Calculations on an O atom (in Cl2OV; bonded to V; accepting an H bond from O) of the adsorbed product of the step O-H* + VOCl3 → O-VOCl2* + HCl on (101)-oriented α-cristobalite SiO2 with a single-silanol surface concentration of 4.9 × 10¹⁴ cm⁻² (areal coverage of 0.61 per square nanometer) with r2SCAN ΔSCF on r2SCAN+rVV10 geometries (remark: its lab check passed, but had no case like this; the product may have lower forms) yield an O 1s binding energy (referenced to the vacuum level of the adsorbate-free surface, calibrated to one measured line) of 537.69 eV, an oxygen 1s core-electron binding energy shift (ΔCEBE) from the same level in the substrate of -0.29 eV, an O 1s initial-state shift vs. the substrate line of 1.16 eV and a ΔBE_final(O 1s) vs. substrate peak of -1.45 eV.